Relaxed structures from a DFT study of interstitial K in InAlP2 (P-4m2)

They can include metastable forms and reference structures, such as a clean host or a free molecule. Learned potentials proposed many of the starting structures, and made any amorphous part.

A periodic cell (Al12In12KP24, atomic moments summing to 0.4 μB), relaxed in r2SCAN with forces of up to 0.12 eV/Å left:
49
Lattice="-4.0164 -8.0328 -5.6938 4.0164 -8.0328 5.6938 -8.0328 4.0164 5.6938" pbc="T T T"
In -3.895 -7.886 -5.452
Al -2.022 -10.018 -2.801
Al -5.973 -5.974 -2.798
P -2.151 -12.141 -1.705
P -2.139 -7.879 -1.73
P -6.014 -8.003 -1.534
P -5.993 -3.954 -1.535
P -1.861 -3.98 -1.4
In -0.175 -12.057 -0.17
In -0.162 -7.965 -0.205
In -4.012 -12.004 0.023
In -3.992 -8.054 0.015
In -3.971 -3.992 0.034
In -7.987 -8.012 0.055
In -7.973 -3.991 0.06
In 0.128 -4.097 0.198
P -1.305 -10.003 0.701
P 0.042 -13.822 1.612
P -4.324 -10.02 1.601
P -0.046 -6.186 1.588
P -8.029 -6.006 1.608
P -4.023 -6.028 1.558
P -7.977 -1.98 1.6
P -4.005 -2.004 1.6
P 0.005 -1.984 1.618
K 1.062 -9.968 2.228
Al -2.29 -10.022 2.803
Al 1.952 -6.126 2.836
Al -9.99 -1.832 2.837
Al -6.012 -6.025 2.876
Al -2.044 -6.046 2.874
Al -5.985 -2.008 2.918
Al -2.005 -1.991 2.892
Al -6.202 -10.025 2.96
P -2.007 -4.023 4.141
P -6.005 -12.04 4.235
P -1.975 -8.056 4.151
P -6.035 -7.995 4.225
P -6.012 -4.035 4.192
P -5.98 0 4.206
P 2.152 -7.977 4.315
In -3.965 -8.036 5.735
In 0.041 -8.036 5.747
In -3.976 -4.002 5.729
P -3.821 -6.015 7.274
P 0.098 -5.994 7.265
P -4.099 -2.007 7.268
Al -1.86 -6.011 8.6
Al -4.619 -5.965 9.527
